| Compound | Symmetry | Method | CIELAB lightness | CIELAB a* | CIE b* | Chroma in the CIE L*a*b* colour space |
|---|---|---|---|---|---|---|
| monoclinic 1T'-WTe2 | - | r2SCAN+rVV10 | 68 | 1 | -4 | 4 |
| Ca2Ir2In3Ga | Cm | r²SCAN | 76 | 2 | 3 | 4 |
| La4B3C4 | P2/m | r²SCAN | 61 | 1 | 3 | 3 |
| SmAsS | Pnma | r²SCAN | 72 | 0.00 | 9 | 9 |
| HfZrRu2 | Fm-3m | r²SCAN | 76 | 2 | 4 | 4 |
| Zr2GeAs | R-3m | r²SCAN | 77 | -8 | 5 | 9 |
| Ti4IrZn | P4/mmm | r²SCAN | 81 | 0.00 | 4 | 4 |
| Zr10Al3Sb3 | P-62m | r²SCAN | 79 | -4 | 7 | 8 |